Task: estimate the r²SCAN+U result for the (10-11) surface of Ba6Ni5O15 (R32) (ending in O over BaO, from the bulk band edges).
Answer: electron affinity 3.09 eV

Task: estimate the DFT-HSE06 result for the (1 1 0) face of CdMg2Se4Zn (I-42m) (CdZnSe2-terminated, with Se beneath, from the bulk band edges).
Answer: electron affinity 4.08 eV

Task: estimate the DFT-HSE06 result for the (0 0 1) face of monazite-type O4PY (terminated by a half layer of O, with Y beneath, from the bulk band edges).
Answer: electron affinity 1.14 eV

Q: What does r²SCAN+rVV10 give for the (1 0 0) face of UH8C14O6 (C2/m) (O-terminated, with 4 H beneath, from the bulk band edges)?
A: The electron affinity is 4.80 eV.

Task: estimate the DFT-r2SCAN result for the (0 0 1) face of BaMg2O3 (Immm) (Mg-terminated, with O beneath, from the bulk band edges).
Answer: electron affinity 0.63 eV

Q: What does DFT-HSE06 give for the (20-1) surface of Ba3Bi2(PO4)4 (C2/c) (ending in BiO over 3 O, from the bulk band edges)?
A: The electron affinity is 2.01 eV.

Q: What does DFT-r2SCAN give for the (1 0 0) face of F3NSr3 (Pm-3m) (SrF2-terminated, with Sr2NF beneath, from the bulk band edges)?
A: The electron affinity is 0.49 eV.

Task: estimate the DFT-r2SCAN result for the (1 0 1) face of Ge2O7Sr2Zn (P-42_1m) (terminated by O (out of GeO), with Sr, O, O, Ge (out of GeO) and O beneath, from the bulk band edges).
Answer: electron affinity 2.45 eV